Simulation summary

KTlAl$_{2}$Br$_{8}$ (No. 148) / r²SCAN+rVV10 shifted to the HSE06 gap / ordinary refractive index at 589 nm 1.82 / refractive index along the c axis at 589 nm 1.83
columbite FeNb$_{2}$O$_{6}$ / r²SCAN+U shifted to the HSE06 gap / a-axis refractive index at 589 nm 2.53 / refractive index n along [010] at λ = 589 nm 2.35 / refractive index along the c axis at 589 nm 2.49
Y$_{2}$PbAt$_{2}$ (No. 166) / r²SCAN+rVV10 shifted to the HSE06 gap / ordinary refractive index at 589 nm 1.91 / refractive index along the c axis at 589 nm 3.60
(NH4)2NaVF6 (C2/m) / r²SCAN+U shifted to the HSE06 gap / refractive index at 589 nm for light polarized at 43° to a 1.45 / refractive index n along [010] at λ = 589 nm 1.48 / refractive index at 589 nm at 10° to the c axis 1.49
Mg$_{2}$WMoO$_{6}$ (No. 14) / r²SCAN+U shifted to the HSE06 gap / n(589 nm) nearly ⊥ ab 2.28 / refractive index at 589 nm for light polarized at 5° to a 2.80 / refractive index n along [010] at λ = 589 nm 2.93
Sr$_{2}$RhO$_{5}$ (No. 62) / r²SCAN shifted to the HSE06 gap / a-axis refractive index at 589 nm 3.56 / refractive index n along [010] at λ = 589 nm 3.63 / refractive index along the c axis at 589 nm 3.32
K$_{3}$AgNi$_{2}$F$_{9}$ (No. 12) / r²SCAN+U shifted to the HSE06 gap / refractive index at 589 nm for light polarized at 40° to a 1.69 / refractive index n along [010] at λ = 589 nm 2.10 / refractive index at 589 nm at 43° to the c axis 2.22
Sr$_{2}$ErPaBi$_{4}$ (No. 10) / r²SCAN+rVV10 shifted to the HSE06 gap / RI at 589 nm (almost normal to the bc plane) 3.25 / refractive index n along [010] at λ = 589 nm 3.93 / refractive index at 589 nm at 6° to the c axis 3.47
Pb$_{2}$Te$_{3}$ (No. 15) / r²SCAN+rVV10 shifted to the HSE06 gap / refractive index at 589 nm for light polarized at 52° to a 4.89 / refractive index at 589 nm at 34° to the c axis 5.28 / refractive index n along [010] at λ = 589 nm 5.67
SrBe$_{2}$AsP (No. 107) / r²SCAN shifted to the HSE06 gap / ordinary refractive index at 589 nm 3.07 / refractive index along the c axis at 589 nm 3.38
SrIn2Se4 (I422) / r²SCAN+rVV10 shifted to the HSE06 gap / ordinary refractive index at 589 nm 2.65 / refractive index along the c axis at 589 nm 2.95
LiGeF$_{3}$ (No. 148) / r²SCAN+rVV10 shifted to the HSE06 gap / ordinary refractive index at 589 nm 1.66 / refractive index along the c axis at 589 nm 1.58
C$_{4}$H$_{10}$N$_{4}$O$_{2}$ (No. 14) / r²SCAN+rVV10 shifted to the HSE06 gap / a-axis refractive index at 589 nm 1.66 / refractive index along c* at a wavelength of 589 nm 1.71 / refractive index n along [010] at λ = 589 nm 1.74
Ba$_{3}$WO$_{6}$ (No. 12) / r²SCAN shifted to the HSE06 gap / refractive index n along [010] at λ = 589 nm 2.08 / refractive index at 589 nm for light polarized at 15° to a 2.08 / refractive index at 589 nm at 49° to the c axis 2.11
Ba$_{2}$RuO$_{5}$ (No. 107) / r²SCAN shifted to the HSE06 gap / ordinary refractive index at 589 nm 2.30 / refractive index along the c axis at 589 nm 2.25
Rb$_{2}$Np$_{2}$SnSe$_{6}$ (No. 12) / r²SCAN+rVV10 shifted to the HSE06 gap / refractive index along c* at a wavelength of 589 nm 2.38 / refractive index at 589 nm in a direction 26° from the b axis 2.66 / refractive index at 589 nm for light polarized at 26° to a 2.79
K$_{2}$HgCdBr$_{6}$ (No. 146) / r²SCAN+rVV10 shifted to the HSE06 gap / ordinary refractive index at 589 nm 2.18 / refractive index along the c axis at 589 nm 2.22
NaPO$_{3}$ (No. 2) / r²SCAN shifted to the HSE06 gap / a-axis refractive index at 589 nm 1.52 / refractive index at 589 nm in a direction 36° from the b axis 1.53 / refractive index at 589 nm at 41° to the c axis 1.55; vs measured: NaPO3 (amorphous): refractive index 1.485 (at 589 nm, glass)
LuCuO$_{2}$ (No. 166) / r²SCAN shifted to the HSE06 gap / ordinary refractive index at 589 nm 2.24 / refractive index along the c axis at 589 nm 2.05
perovskite LaTiO$_{2}$N (No. 74) / r²SCAN shifted to the HSE06 gap / a-axis refractive index at 589 nm 2.84 / refractive index n along [010] at λ = 589 nm 3.71 / refractive index along the c axis at 589 nm 2.98
BiCdS$_{2}$Cl (No. 62) / r²SCAN shifted to the HSE06 gap / a-axis refractive index at 589 nm 2.79 / refractive index n along [010] at λ = 589 nm 3.11 / refractive index along the c axis at 589 nm 2.89
C$_{18}$H$_{28}$MnN$_{6}$O$_{2}$S$_{2}$ (No. 2) / r²SCAN+rVV10 shifted to the HSE06 gap / refractive index at 589 nm for light polarized at 39° to a 1.62 / refractive index at 589 nm at 8° to the c axis 1.78 / refractive index at 589 nm in a direction 29° from the b axis 1.81
Na$_{2}$TlAlO$_{4}$ (No. 82) / r²SCAN shifted to the HSE06 gap / ordinary refractive index at 589 nm 1.87 / refractive index along the c axis at 589 nm 1.89
Rb$_{2}$RhF$_{6}$ (No. 164) / r²SCAN shifted to the HSE06 gap / ordinary refractive index at 589 nm 1.69 / refractive index along the c axis at 589 nm 1.62
Ba4RhO6 (R-3c) / r²SCAN shifted to the HSE06 gap / ordinary refractive index at 589 nm 1.85 / refractive index along the c axis at 589 nm 1.81
BaCuSF (No. 129) / r²SCAN shifted to the HSE06 gap / ordinary refractive index at 589 nm 2.39 / refractive index along the c axis at 589 nm 2.21
Rb3Ac2US6 (C2/m, No. 12) / r²SCAN+rVV10 shifted to the HSE06 gap / refractive index n along [010] at λ = 589 nm 1.92 / a-axis refractive index at 589 nm 1.93 / refractive index along c* at a wavelength of 589 nm 2.03
Na3ScPu2Te6 (C2/m) / r²SCAN+rVV10 shifted to the HSE06 gap / n(589 nm) nearly ⊥ ab 2.61 / refractive index n along [010] at λ = 589 nm 3.04 / refractive index at 589 nm for light polarized at 5° to a 3.08
Co$_{2}$Mn$_{3}$S$_{8}$ (No. 12) / r²SCAN shifted to the HSE06 gap / refractive index n along [010] at λ = 589 nm 3.80 / refractive index at 589 nm at 42° to the c axis 3.58 / refractive index at 589 nm for light polarized at 23° to a 4.30
CuBe$_{2}$GaTe$_{4}$ (No. 121) / r²SCAN+rVV10 shifted to the HSE06 gap / ordinary refractive index at 589 nm 3.20 / refractive index along the c axis at 589 nm 3.16
C$_{10}$H$_{12}$S$_{4}$ (No. 2) / r²SCAN+rVV10 shifted to the HSE06 gap / refractive index at 589 nm at 26° to the c axis 1.68 / refractive index at 589 nm normal to the ac plane 2.09 / refractive index at 589 nm for light polarized at 36° to a 2.26
BaGa$_{2}$Se$_{4}$ (No. 97) / r²SCAN+rVV10 shifted to the HSE06 gap / ordinary refractive index at 589 nm 2.43 / refractive index along the c axis at 589 nm 2.62